Cs2PtH6 in Fm-3m | HSE06@PBE | computed band gap 4.84 eV
alpha-cesium perrhenate(001) surface in I4_1/amd, 11.0 Å thin film | r2SCAN | mean NN distance 1.965 Å | film thickness (nucleus to nucleus) 9.303 Å | separation of the closest pair of atoms 1.737 Å
SiCO4, thin (010)-oriented layer, with a thickness of about 8 Å, orientation given in the ordered crystal's own axes | HSE06 | computed band gap 7.58 eV
TaVO5(010) surface in P2_1/m, 7.4 Å thin film | HSE06 | valence band maximum below the vacuum level 7.68 eV
Sr2ZrTiO6 in P4mm | PBE | maximum phonon frequency at Γ (simulation cell) 780.8 cm⁻¹
rocksalt scandium nitride, neutral vacant N site, 32-atom simulation cell, Sc-rich chemical potentials | LDA (remark: doubtful: it includes the strain energy of another functional's geometry) | defect formation energy -0.69 eV
4H-SnS2 in P63mc, sheet, 1 layer | PET-OMat-S+D3(BJ) (machine-learned potential) | cleaving energy 0.31 J/m2
KAlF4 in I-4m2, (100) surface, 14.6 Å film | PW91 (remark: doubtful: it includes the strain energy of another functional's geometry) | surface energy 0.24 J/m2
SnGe3(11-20) surface in R3m, hydrogen-terminated film, 12.7 Å thick | RPBE | valence band maximum below the vacuum level 4.32 eV
Cr2VO4 in Fd-3m, neutral vacant vanadium site, 28 atoms/cell | PBE | DOS within ~0.4 eV of EF 0.232 states/eV per atom | DOS spin polarization near EF 73.12 % | cell spin magnetic moment 30.9 μB | maximum local spin moment 2.925 μB
WMo(010) surface in Pmm2, 6.7 Å thin film | EAM (force field) | surface energy 2.39 J/m2
NbWS2Se2 in Cm, nanosheet, 2L | PBE+D3(BJ) | mean NN distance 2.471 Å | vertical height h between the lowest and highest atoms 9.540 Å | average layer spacing d_avg 6.119 Å